Computed values

crystal & symmetry & system & functional & remark & result \\
\hline
Ga3AsTeSe2 & Cm & - & r2SCAN+rVV10 & - & heat of formation -0.52 eV per atom \\
cubic TbRuGa$_{3}$ & Pm-3m & (211) surface & DFT-r2SCAN & perhaps lowered by a distortion & surface energy per unit area 1.54 J m⁻² \\